* wurtzite AlN (P63mc), Zn on Al's site, charge 0, spin 1/2, about C3v symmetry, nucleus: Al with 4 N at 1.89 to 1.90 Å, 2.89 Å from the atom with the most spin: r2SCAN on HSE06 geometries ²⁷Al nuclear quadrupole coupling constant (NQCC) 1.44 MHz, atomic spin population (Voronoi partitioning) -0.003 electrons